DFT results

When CaBi2O5 [Pbca] is calculated with r2SCAN meta-GGA, the electric field gradient V_zz at Ca is -2.11 ×10²¹ V/m², the asymmetry parameter of the electric field gradient at Ca is 0.58, the absolute value of eQV_zz/h at the calcium nucleus is 2.08 MHz and the highest-frequency Ca NQR line is 0.431 MHz.

When UTe2Br [C2/m] is calculated with r²SCAN+rVV10, the electric field gradient V_zz at Br is -10.8 ×10²¹ V/m², the asymmetry parameter of the electric field gradient at Br is 0.06, the absolute value of eQV_zz/h at the bromine nucleus is 81.0 MHz and the highest-frequency Br NQR line is 40.5 MHz.

We ran r2SCAN meta-GGA on BaAuSF [Cmme] and found that its 2p-projected electron count per F site in the occupied bands is 5.7 and its centre of gravity of the occupied F 2p states with respect to the top of the valence band is -5.23 eV.

We ran r²SCAN+rVV10 on Ta2Se [P4/nmm] and found that its C_abs/V of a small sphere in water (400–700 nm) is 15 μm²/μm³ and its C_abs/V of a small sphere in water (700–1350 nm) is 4.4 μm²/μm³.

When Al3NiNb3Ge2 [P-62m] is calculated with r2SCAN meta-GGA, the absolute value of eQV_zz/h at the nickel nucleus is 1.53 MHz, the highest-frequency Ni NQR line is 0.767 MHz, the electric field gradient V_zz at Al is -1.42 ×10²¹ V/m², the asymmetry parameter of the electric field gradient at Al is 0.30, the absolute value of eQV_zz/h at the aluminum nucleus is 5.03 MHz and the highest-frequency Al NQR line is 1.48 MHz.

When Pu3Br3Cl4 [I-43d] is calculated with r²SCAN+U, the minimum Pu–Cl interatomic distance is 2.90 angstrom and the minimum Pu–Br interatomic distance is 3.19 angstrom.

We ran r2SCAN meta-GGA on AlAuZr [F-43m] and found that its minimum Au–Al interatomic distance is 2.72 angstrom and its minimum Zr–Au interatomic distance is 2.72 angstrom.

We ran r2SCAN meta-GGA on MoWV4 [F-43m] and found that its unscreened plasma frequency is 4.44 eV, its Fermi-surface rms average of v_F is 4.64 ×10⁵ m/s and its resistivity–mean free path product (ρλ) is 12.4 ×10⁻¹⁶ Ω m².

We ran r2SCAN meta-GGA on InNi8Sc3 [R3m] and found that its 3d-projected electron count per Sc site in the occupied bands is 2.0, its centroid of the occupied Sc 3d PDOS (E_F = 0) is -2.41 eV, its 3d-projected electron count per Ni site in the occupied bands is 8.9, its centroid of the occupied Ni 3d PDOS (E_F = 0) is -2.04 eV, its 5s-projected electron count per In site in the occupied bands is 1.3 and its centroid of the occupied In 5s PDOS (E_F = 0) is -6.73 eV.

We ran r2SCAN meta-GGA on beta-AlF3 and found that its average Bader volume per Al atom is 3.0 Å³ and its average Bader volume per F atom is 13.5 Å³.

We ran r²SCAN+U on MgFeInO4 [Imma] and found that its maximum integrated spin magnetization within an atomic sphere is 3.86 μ_B.

When C10H12CuN4O4 [P21/c] is calculated with r²SCAN+rVV10, the m_h* (∥ c) is 20 m₀.

We ran r²SCAN+rVV10 on SnCs2SbH [P21/m] and found that its convex hull distance ΔE_hull is 0.0 meV atom⁻¹, its E_coh is 2.49 eV/atom, its density is 4.44 g/cm^3 and its ΔE_f with SOC is -0.460 eV/atom.

We ran r2SCAN meta-GGA on ZnIrZr6 [R-3] and found that its absorptive part of the interband relative permittivity at 3 eV is 13 and its absorptive part of the interband relative permittivity at 5 eV is 9.5.

When ZnRh3W2 [P4/mmm] is calculated with r2SCAN meta-GGA, the calculated fundamental gap including spin–orbit effects is 0.00 eV.

When InHg2Ca3 [P4/mmm] is calculated with r2SCAN meta-GGA, the 3d-projected local density of states at the Fermi level per eV per calcium atom is 0.43, the 5d-projected local density of states at the Fermi level per eV per mercury atom is 0.011, the 5s-projected local density of states at the Fermi level per eV per indium atom is 0.050 and the 5p-projected local density of states at the Fermi level per eV per indium atom is 0.48.